DFT results

| crystal | method | result |
|---|---|---|
| InP with 1.1×10¹⁵ cm⁻³ Zn at +0.6% strain | VASP (r²SCAN) | binding energy 38.0 meV; rms radius 2.64 nm |
| silicon doped with 1×10¹³ cm⁻³ of gallium at a strain of +0.6% | effective-mass theory with HSE06 parameters and dopant level | binding energy 42.0 meV |
| Cd-doped InP (1×10¹⁵ cm⁻³) under +0.6% strain | VASP (r²SCAN) | binding energy 42.1 meV; rms radius 2.42 nm |
| GaP with 1×10¹⁷ cm⁻³ Cd at +0.5% strain | VASP (r²SCAN) | binding energy 66.1 meV; rms radius 1.82 nm; freeze-out temperature 210 K |
| crystal of GaP strained to +0.45% and doped with 1×10¹³ magnesium atoms per cubic centimeter | VASP (r²SCAN) | binding energy 46.0 meV; rms radius 2.45 nm |
| crystal of InP strained to +0.315% and doped with 2×10¹³ beryllium atoms per cubic centimeter | VASP (r²SCAN) | binding energy 37.0 meV; rms radius 2.78 nm; freeze-out temperature 46.0 K |
| SiC doped with phosphorus to 8×10¹⁶ cm⁻³ and strained by +0.6% | VASP (PBEsol) | binding energy 44.0 meV; rms radius 2.98 nm; freeze-out temperature 169 K |
| crystal of GaAs strained to +0.315% and doped with 2×10¹³ germanium atoms per cubic centimeter | VASP (r²SCAN) | binding energy 28.0 meV; rms radius 3.54 nm; freeze-out temperature 38.3 K |
| boron-doped silicon (9×10¹⁴ cm⁻³) at a strain of +0.36% | VASP (PBEsol) | binding energy 35.5 meV; rms radius 2.98 nm; freeze-out temperature 67.9 K |
| Si with 1×10¹⁵ cm⁻³ Al at +0.35% strain | effective-mass theory with HSE06 parameters and dopant level | binding energy 43.4 meV; rms radius 2.51 nm |
| GaAs doped with mercury to 2×10¹⁶ cm⁻³ and strained by +0.6% | VASP (r²SCAN) | binding energy 31.2 meV; rms radius 3.11 nm; freeze-out temperature 108 K |
| GaAs containing 1.3×10¹⁴ Cd atoms/cm³ and strained by +0.315% | VASP (PBEsol) | binding energy 23.1 meV; rms radius 4.23 nm; freeze-out temperature 41.1 K |